DFT results

r2SCAN gives K2CaSi2O8C in P6_322 a hole effective mass in the ab plane of 1.0 m₀.
r2SCAN gives GaCaF5 in C2/c a m* of holes at 10° from the normal to (100) of 5.3 m₀, a b-axis hole mass m_h,b of 7.6 m₀ and an effective hole mass along a direction tilted 10° from the c axis of 27 m₀.
r2SCAN gives RhGaCa2O5 in Cmc2_1 a m_h* along a of 4.3 m₀, a hole effective mass along [001] of 6.4 m₀ and a b-axis hole mass m_h,b of 8.8 m₀.
r2SCAN+rVV10 predicts that CuNaKBr3 in P2_1/m has a b-axis hole mass m_h,b of 1.8 m₀.